DFT results

Formula, Case, Method, Remark, Result
SiO2-covered Si(001), "Si atom (bonded to 3 O at 1.63 to 1.65 Å and 1 B at 2.02 Å; bonded to the added B; 0.3 Å into the Si from the interface) at a Si dangling bond (backed by three Si, a model of the Pb1 centre) with B in place of the Si (charge -1; spin moment 1 μB; 1.0 Å into the Si from the interface) in a stack", PBEsol ΔSCF on HSE06 geometries, atoms' shifts narrowly missed their lab check; one small model of the interface; the frozen core made Si's shifts 12% too large in test molecules, "Si 2p ΔBE, initial-state part (with defect minus without, same atom) -0.76 eV; ΔE_B^final(Si 2p), screening term only, vs. the same atom without the defect -0.04 eV"
SiO2/Si0.75Ge0.25(001) strained to Si, Si atom (bonded to 4 Si at 2.35 to 2.37 Å; 2.4 Å from the defect's centre; 2.0 Å into the Si0.75Ge0.25 from the interface) at a Si vacancy (charge -1; spin moment 1 μB; 3.4 Å into the Si0.75Ge0.25 from the interface) in a stack, PBEsol ΔSCF on HSE06 geometries, atoms' shifts narrowly missed their lab check; one small model of the interface; the alloy is an ordered stand-in; atoms move off their sites; a bond of the stack has broken; the defect has rebonded away from its first site; the frozen core made Si's shifts 12% too large in test molecules, "Si 2p binding energy shift due to initial-state effects, relative to the line averaged over the Si0.75Ge0.25 interior before the defect is introduced -0.69 eV; core-hole relaxation part of the Si 2p chemical shift with respect to the mean line inside the defect-free Si0.75Ge0.25 0.10 eV"
nitrided SiO2 on the polar faces of 4H-SiC, "Si atom (bonded to 1 H at 1.46 Å, 2 O at 1.62 to 1.65 Å and 1 N at 1.72 Å; bonded to the added H; 1.8 Å into the amorphous SiO2 from the interface at the Si face (0001) of 4H-SiC) at an O vacancy with added H (charge 0; spin moment 1 μB; 1.6 Å into the amorphous SiO2 from the interface at the Si face (0001) of 4H-SiC) in a stack", PBEsol ΔSCF on HSE06 geometries, atoms' shifts narrowly missed their lab check; one small model of the interface; a lower structure may be missing; the frozen core made Si's shifts 12% too large in test molecules, "Si 2p ΔBE, initial-state part (with defect minus without, same atom) -0.49 eV; ΔE_B^final(Si 2p), screening term only, vs. the same atom without the defect -0.07 eV"